ordered W<sub>0.875</sub>Mo<sub>0.125</sub>Se<sub>2</sub> (P-6m2) was studied in r2SCAN, where its r2SCAN electron-phonon coupling constant λ at a doping of 0.05 electrons per atom equals 0.99, its ω<sub>log</sub> (r2SCAN, electron doping of 0.05 e/atom) equals 10.1 meV, its anisotropic T<sub>c</sub> at a doping of 0.05 electrons per atom (r2SCAN) equals 8.0 K and its r2SCAN superconducting T<sub>c</sub> for n-type doping of 0.05 electrons/atom equals 8.1 K.
Within r2SCAN, Bi<sub>2</sub>ClDyO<sub>4</sub> (P4/mmm) is found to have a r2SCAN electron-phonon coupling constant λ at a doping of 0.05 electrons per atom of 0.25, an ω<sub>log</sub> (r2SCAN, electron doping of 0.05 e/atom) of 21.7 meV, an anisotropic T<sub>c</sub> at a doping of 0.05 electrons per atom (r2SCAN) of 0.0 K and a r2SCAN superconducting T<sub>c</sub> for n-type doping of 0.05 electrons/atom of 0.0 K.
Within r2SCAN, ordered W<sub>0.5</sub>Mo<sub>0.5</sub>SeS (P-3m1) is found to have a r2SCAN electron-phonon coupling constant λ at a doping of 0.05 electrons per atom of 0.46, an ω<sub>log</sub> (r2SCAN, electron doping of 0.05 e/atom) of 17.0 meV, an anisotropic T<sub>c</sub> at a doping of 0.05 electrons per atom (r2SCAN) of 1.6 K and a r2SCAN superconducting T<sub>c</sub> for n-type doping of 0.05 electrons/atom of 1.6 K.
Within r2SCAN, β-O<sub>2</sub>Te is found to have a r2SCAN electron-phonon coupling constant λ at a doping of 0.05 electrons per atom of 1.19, an ω<sub>log</sub> (r2SCAN, electron doping of 0.05 e/atom) of 10.3 meV, an anisotropic T<sub>c</sub> at a doping of 0.05 electrons per atom (r2SCAN) of 10.5 K and a r2SCAN superconducting T<sub>c</sub> for n-type doping of 0.05 electrons/atom of 10.6 K.
Within r2SCAN, BaCaN<sub>3</sub>Ta (C2/c) is found to have a r2SCAN electron-phonon coupling constant λ at a doping of 0.05 electrons per atom of 0.87, an ω<sub>log</sub> (r2SCAN, electron doping of 0.05 e/atom) of 22.6 meV, an anisotropic T<sub>c</sub> at a doping of 0.05 electrons per atom (r2SCAN) of 16.9 K and a r2SCAN superconducting T<sub>c</sub> for n-type doping of 0.05 electrons/atom of 13.7 K.